Computed values

We ran optB88-vdW//r2SCAN+rVV10 on the reaction BuSH → SBu* + H* (by S-H scission, opening one of the surface's Si-O bonds; BuSH = butanethiol) on SiO2 (amorphous, 4.1 surface F per nm²) (surface cell area 1.45 nm²) (remark: r2SCAN+rVV10 missed its lab check on barriers; an unconfirmed saddle; one patch of a glass that a learned potential made; the slab has a lower form) and found that its activation barrier (from the adsorbed state) is 1.74 eV and its transition-state energy (relative to the separated reactants) is 0.88 eV.

We ran HSE06-D3(BJ)//r2SCAN+rVV10 on the reaction H2O(g) → OH* + H* (dissociative adsorption) at the two atoms of one dimer (bare Ge and bare Ge) on H/Si(001)-(2×1), H-covered everywhere but the reaction site (2.36 nm² supercell) (remark: r2SCAN+rVV10 missed its lab check on barriers) and found that its activation barrier (from the adsorbed state) is 0.80 eV, its transition-state energy (relative to the separated reactants) is 0.22 eV and its reverse barrier is 1.61 eV.

When the etch step (*Si)SiF3 + HF(g) + H2O(g) → *SiH + H2O(g) + SiF4(g) (HF breaking the last Si-Si back bond, with H2O as the proton's relay; once the site has reacted with 2 HF) on Si(100)-(2×1), with one H on each dimer atom (1.18 nm² cell) is calculated with HSE06-D3(BJ)//r2SCAN+rVV10 (remark: r2SCAN+rVV10 missed its lab check on barriers), the activation barrier (from the adsorbed state) is 1.38 eV, the transition-state energy (relative to the separated reactants) is 0.63 eV and the reverse barrier (from the adsorbed products) is 2.43 eV.

We ran r2SCAN+rVV10 on the reaction triazole → C2H2N3* + H* (by N-H scission, opening one of the surface's Si-N bonds; triazole = 1,2,4-triazole) on amorphous Si3N4 with 4.3 NH2 and 4.3 NH per nm² (1.16 nm² cell) (remark: this method missed its lab check on barriers; a lower path may exist; an unconfirmed saddle; its edge-sharing tetrahedra may be unusually reactive; one patch of a glass that a learned potential made; the slab has a lower form) and found that its activation barrier (from the adsorbed state) is 0.87 eV and its transition-state energy (relative to the separated reactants) is -0.22 eV.

We ran rev-vdW-DF2//r2SCAN+rVV10 on the reaction [C4H9O3P]H* + MoO2Cl2 → [C4H9O3P]MoOCl2(OH)* at a full inhibitor layer of butylphosphonic acid (bound by BuPO3H2 → PC4H10O3* + ½ H2; 5.9 per nm²) on clean Mo(110) (surface cell area 1.54 nm²) (remark: not checked against measurements; a higher saddle may lie on the way; the adsorbed precursor is ionized, so this holds only at about one per cell) and found that its activation barrier (from the adsorbed state) is 3.08 eV.

We ran r2SCAN+rVV10 on the reaction AsH3(g) + CH3* → AsH2* + CH4(g) (exchange with a surface group; the molecule's H atom bonds to the surface group's C atom, and the rest of the molecule stays on the surface) at a surface Ga atom on otherwise bare GaAs(110) (adjacent As-H group, surface supercell of 1.35 nm²) (remark: not checked against measurements; the barrier may be largely the molecule's release from another site) and found that its activation barrier (from the adsorbed state) is 1.76 eV, its transition-state energy (relative to the separated reactants) is 1.03 eV and its reverse barrier (from the adsorbed products) is 1.83 eV.

We ran RPBE//r2SCAN+rVV10 on the reaction O-HfCl3* + H2O → O-HfCl2(OH)* + HCl (co-reactant's ligand exchange; following O-H* + HfCl4 → O-HfCl3* + HCl; the grafted Hf is bonded to one O and one OH of the surface) on amorphous HfO2 with 6.7×10¹⁴ OH/cm² (1.19 nm² supercell) (remark: r2SCAN+rVV10 missed its lab check on barriers; one patch of a glass that a learned potential made; the barrier may be largely the molecule's release from another site) and found that its activation barrier (from the adsorbed state) is 0.62 eV, its transition-state energy (relative to the separated reactants) is 0.28 eV, its reverse barrier (from an intermediate) is 0.23 eV and its overall barrier (largest rise from any state to a later one, desorption included) is 0.73 eV.

We ran rev-vdW-DF2 on r2SCAN+rVV10 geometries on the reaction Al-O + H2O → Al-OH + H-O of one molecule with one Al-O bond in non-crystalline Al2O3 (representative scissile bond of 1.79 Å, attacked Al center 4-fold coordinated by O, departing O 3-fold by Al, angled 125° and 134° from that bond) (remark: barely checked against measurements; a learned potential made the glass; other bonds change too; probably about 0.2 eV too low, to judge by coupled cluster on molecules; the search is unsure in glasses with a metal; includes the molecule's move from another atom, where it may react more easily; the attacked bond doesn't fully break) and found that its activation barrier (from the molecule's lowest state beside the bond) is 2.01 eV.